As measured, undoped CdGeAs2 (chalcopyrite, I-42d) has a band gap of 0.53 eV (298 K). At the DFT-HSE06 level, a substitutional Cr impurity at the Ge site in chalcopyrite CdGeAs₂ (25% Cr-doped) shows a calculated largest Eg near the Fermi energy of 0.260 eV, a calculated ε(lowest unoccupied) − ε(highest occupied) of 0.260 eV, a M_tot per cell of 2 μB and a largest atomic spin magnetic moment of 2.970 μB.

At the r2SCAN+rVV10 level, a substitutional Mn impurity at the Pd site in B2 InPd (on 1 of 16 sublattice sites) (remark: doubtful) shows a M_tot per cell of 3.296 μB.

According to r2SCAN+D3(BJ), Sn substituting for V (site 2 of 2) in Zr3V3C (space group Fd-3m) (1 in 12) has a density of electronic states g(E) within roughly 0.4 eV on either side of the Fermi level of 1.129 states/eV per atom.

According to mBEEF, Mg2PdAl (space group P63/mmc) has a density of electronic states g(E) within roughly 0.2 eV on either side of the Fermi level of 0.310 states/eV per atom.

At the LAK level, Rh substituting for Al in WAlO4 (space group C2/m) (1 in 6) (remark: doubtful: it includes the strain energy of another functional's geometry) shows a substitution energy E_sub of 5.66 eV.

According to rev-vdW-DF2, a substitutional vanadium impurity at the Sn site in A15 SnNb₃ (on 1 of 8 sublattice sites) has a density of electronic states g(E) within roughly 0.4 eV on either side of the Fermi level of 1.071 states/eV per atom.

According to r2SCAN+D3(BJ), a neutral Na-site vacancy in InNaK₂Br₄ (space group P2/m) (32-site supercell, all Δμ = 0 relative to the elemental phases) has a formation enthalpy of 3.32 eV.

According to DFT-PBEsol, the (0 0 1) Ni₈Ir₂Fe surface (space group C2/m) (thickness t = 10.9 Å) has a vacuum work function of 4.79 eV.

According to DFT-PBEsol, a slab cut parallel to the (110) plane of AgZr₂Hf (thickness ≈ 9 Å, Nb substituted for the outermost Zr) has a vacuum work function of 3.99 eV.

At the HISS level, the (010) surface of Cd2Hg2STe3 (space group Cm) (11.2 Å film) (remark: doubtful: it includes the strain energy of another functional's geometry) shows a specific surface energy of 0.20 J m-2.

According to DFT-r2SCAN, monoclinic NbAlO₄ (remark: doubtful) has a direction-averaged hole mass mh (harmonic mean) of 2.931 m₀.

According to HSEsol, InCu₂LaO₄ (space group P3̄m1) has a calculated largest Eg near the Fermi energy of 1.576 eV and a calculated ε(lowest unoccupied) − ε(highest occupied) of 1.576 eV.

At the r2SCAN+D3(BJ)-ATM level, the (0 1 0) In₃NP₂ surface (space group Imm2) (thickness t = 11.9 Å) shows an electron affinity χ of 5.08 eV.

At the MS-B86bl level, Cd₆SeTe₅ (space group C2) shows a calculated ε(lowest unoccupied) − ε(highest occupied) of 0.108 eV.

According to DFT-PBEsol, the (001) surface of Ti8C2N (space group C2/m) (4.5 Å film) has a vacuum work function of 4.21 eV.

At the HSE06+D3(BJ) level, a nanosheet of VNb₃Te₈ (space group R3̄m) (2 ML) (remark: not the ground state) shows a density of electronic states g(E) within roughly 0.2 eV on either side of the Fermi level of 0.219 states/eV per atom, a spin polarisation of the electronic states near the Fermi level of -4.52 % and a largest atomic spin magnetic moment of 2.405 μB.